Simulation summary

Crystal; System; Method; Remark; Result
rutile TiO2 with 1 Bi for Ti and 1 interstitial H in 8 formula units; lowest arrangement found, stress-free, space group P1, the ideal rutile cell's axes a ≤ b; PBEsol on r²SCAN+rVV10 geometries; not checked against measurements; "mean Born effective charge of O along a -2.78 e; mean Born effective charge of O along b -2.84 e; mean Born effective charge of O along c -3.34 e; mean Born effective charge of H along a 0.86 e; mean Born effective charge of H along b 0.45 e; mean Born effective charge of H along c 0.35 e"
Be-doped rock-salt MgO (6 Be replacing Mg in 16 formula units); one SQS realization, zero-stress geometry, s.g. P1, a ≤ b ≤ c in pseudocubic notation; PBEsol on r²SCAN+rVV10 geometries; "not checked against measurements; the rock-salt cell is probably only metastable; the rock-salt cell is far from its ideal form"; "mean Born effective charge of O along a -1.87 e; mean Born effective charge of O along b -1.92 e; mean Born effective charge of O along c -1.86 e"
Ti-site co-substituted SrTiO3 perovskite (1 Y + 1 Nb, 8-f.u. cell); most stable configuration found, fully relaxed, P1 symmetry, pseudocubic a ≤ b ≤ c; PBEsol on r²SCAN+rVV10 geometries; not checked against measurements; "mean Born effective charge of O along a -2.81 e; mean Born effective charge of O along b -2.91 e; mean Born effective charge of O along c -2.90 e"
perovskite SrGeO3; stress-free, space group Pm-3m, pseudocubic axes a ≤ b ≤ c; PBEsol on r²SCAN+rVV10 geometries; "not checked against measurements; its symmetry isn't settled"; "mean Born effective charge of O along a -2.38 e; mean Born effective charge of O along b -2.38 e; mean Born effective charge of O along c -2.38 e"
Ti-site co-substituted SrTiO3 perovskite (1 In + 1 Ta, 8-f.u. cell); most stable configuration found, fully relaxed, P1 symmetry, pseudocubic a ≤ b ≤ c; PBEsol on r²SCAN+rVV10 geometries; "not checked against measurements; functionals give different space groups"; "mean Born effective charge of O along a -3.02 e; mean Born effective charge of O along b -3.01 e; mean Born effective charge of O along c -2.86 e"
SrTiO3 crystallized in a perovskite lattice; (110) film at -2% biaxial strain, space group Imm2, pseudocubic axes a ≤ b; PBEsol on r²SCAN+rVV10 geometries; not checked against measurements; "mean Born effective charge of O along a -3.25 e; mean Born effective charge of O along b -3.25 e; mean Born effective charge of O along c -3.30 e"
perovskite KNbO3; (001) film at +2% biaxial strain, space group Amm2, pseudocubic axes a ≤ b; PBEsol on r²SCAN+rVV10 geometries; not checked against measurements; "mean Born effective charge of O along a -2.70 e; mean Born effective charge of O along b -2.70 e; mean Born effective charge of O along c -3.27 e"
SrSnO3 crystallized in a perovskite lattice; I4/mcm phase, (001) film, biaxial strain of -3%, a ≤ b in pseudocubic notation; PBEsol on r²SCAN+rVV10 geometries; not checked against measurements; "mean Born effective charge of O along a -2.21 e; mean Born effective charge of O along b -2.21 e; mean Born effective charge of O along c -2.38 e"
rutile-phase TiO2 with 1 substitutional Ge on the Ti sublattice per 8-formula-unit supercell; P-1 phase in a (101) film epitaxially constrained to the IrO2 lattice, referred to ideal rutile axes; PBEsol on r²SCAN+rVV10 geometries; not checked against measurements; "mean Born effective charge of O along a -3.04 e; mean Born effective charge of O along b -2.91 e; mean Born effective charge of O along c -3.56 e"
superlattice of alternating rutile TiO2 and SiO2 layers in the (110) orientation; 3 and 1 cation planes in turn, stress-free, space group Pmma, the ideal rutile cell's axes a ≤ b; PBEsol on r²SCAN+rVV10 geometries; "not checked against measurements; functionals give different space groups"; "mean Born effective charge of O along a -2.74 e; mean Born effective charge of O along b -2.74 e; mean Born effective charge of O along c -3.41 e"
perovskite LaAlO3; (111) film at 0% biaxial strain, space group C2/c, pseudocubic axes a ≤ b ≤ c; PBEsol on r²SCAN+rVV10 geometries; "not checked against measurements; its symmetry isn't settled"; "mean Born effective charge of O along a -2.43 e; mean Born effective charge of O along b -2.46 e; mean Born effective charge of O along c -2.46 e"
rutile TiO2 with 2 Hf for Ti in 8 formula units; one quasi-random cell, stress-free, space group P1, the ideal rutile cell's axes a ≤ b; PBEsol on r²SCAN+rVV10 geometries; not checked against measurements; "mean Born effective charge of O along a -2.93 e; mean Born effective charge of O along b -2.93 e; mean Born effective charge of O along c -3.57 e"